{"compound": "KTaO3", "space_group": "Pm-3m", "method": "HSE06", "net magnetic moment μ [Bohr magnetons per atom]": 0.00}
{"compound": "Be(BF4)2", "space_group": "Cc", "method": "r2SCAN", "net magnetic moment μ [Bohr magnetons per atom]": 0.00}
{"compound": "NiMn(CN)4", "space_group": "Immm", "method": "r2SCAN", "net magnetic moment μ [Bohr magnetons per atom]": 0.00}
{"compound": "SrI2·H2O", "space_group": "Pnma", "method": "r²SCAN+rVV10", "net magnetic moment μ [Bohr magnetons per atom]": 0.00}
{"compound": "NiVF4", "space_group": "Cmmm", "method": "r2SCAN", "net magnetic moment μ [Bohr magnetons per atom]": 0.17}
{"compound": "Mg3Fe2SnS8", "space_group": "R-3m", "method": "r2SCAN", "net magnetic moment μ [Bohr magnetons per atom]": 0.00}
{"compound": "KNiCoF6", "space_group": "P4/nmm", "method": "r²SCAN+U", "net magnetic moment μ [Bohr magnetons per atom]": 0.00}
{"compound": "Sc2RhSi2", "space_group": "P4/mbm", "method": "r2SCAN", "net magnetic moment μ [Bohr magnetons per atom]": 0.00}
{"compound": "MnZrSe3", "space_group": "Fddd", "method": "r2SCAN", "net magnetic moment μ [Bohr magnetons per atom]": 0.00}
{"compound": "NdMg5Cu2", "space_group": "Cmcm", "method": "r2SCAN", "remark": "4f moments left out", "net magnetic moment μ [Bohr magnetons per atom]": 0.00}
{"compound": "La2Al2I", "space_group": "P6_3/mmc", "method": "r2SCAN", "net magnetic moment μ [Bohr magnetons per atom]": 0.00}
{"compound": "CaCrP", "space_group": "P4/nmm", "method": "r²SCAN+rVV10", "net magnetic moment μ [Bohr magnetons per atom]": 0.00}
{"compound": "KZrVF7", "space_group": "Pnna", "method": "r²SCAN+U", "remark": "the magnetic order is undecided", "net magnetic moment μ [Bohr magnetons per atom]": 0.30}
{"compound": "Ca5Mn4O10", "space_group": "C2", "method": "r²SCAN+U", "net magnetic moment μ [Bohr magnetons per atom]": 0.00}
{"compound": "CsZnSbTeSe2", "space_group": "Cmc2_1", "method": "r2SCAN", "net magnetic moment μ [Bohr magnetons per atom]": 0.00}
{"compound": "Cu2BeZn", "space_group": "P4/mmm", "method": "r2SCAN", "net magnetic moment μ [Bohr magnetons per atom]": 0.00}
{"compound": "beta-K2CO3", "space_group": "C2/c", "method": "PBE", "net magnetic moment μ [Bohr magnetons per atom]": 0.00}
{"compound": "Cs2MoCl4", "space_group": "P4/mmm", "method": "r²SCAN+U+rVV10", "net magnetic moment μ [Bohr magnetons per atom]": 0.00}
{"compound": "LiMoO2", "space_group": "Fd-3m", "method": "r²SCAN+U+rVV10", "net magnetic moment μ [Bohr magnetons per atom]": 0.75}
{"compound": "BiCuSe2", "space_group": "Pnma", "method": "r²SCAN+rVV10", "net magnetic moment μ [Bohr magnetons per atom]": 0.00}
{"compound": "CsCuTe", "space_group": "P6_3/mmc", "method": "r2SCAN", "net magnetic moment μ [Bohr magnetons per atom]": 0.00}
{"compound": "CsCuMoSe4", "space_group": "I-4", "method": "HSEsol", "net magnetic moment μ [Bohr magnetons per atom]": 0.00}
{"compound": "Ca2YTaO6", "space_group": "P2_1/c", "method": "HSE06", "net magnetic moment μ [Bohr magnetons per atom]": 0.00}
{"compound": "FeF3", "space_group": "P4332", "method": "r²SCAN+U", "net magnetic moment μ [Bohr magnetons per atom]": 0.00}